crystal	case	functional	remark	shortest Hf–O bond [Å]	largest bond length d(Hf–O) [Å]	shortest Hf–F bond [Å]	largest bond length d(Hf–F) [Å]	Hf–O(ads) bond length [Å]
amorphous HfO2 with 6.7 F per nm²	surface Hf atom (bonded to 4 O and 2 F, and to O of the adsorbate; 3.3 Å below the adsorbate-free surface's top heavy atom) beside intact adsorbed hexafluoroacetylacetone (enol), coverage 0.84 per nm²	r2SCAN+rVV10	one small patch, and a learned potential made the glass; the surface is metastable, as it has a lower form; a bond of the surface opens	1.99	2.15	2.10	2.15	2.67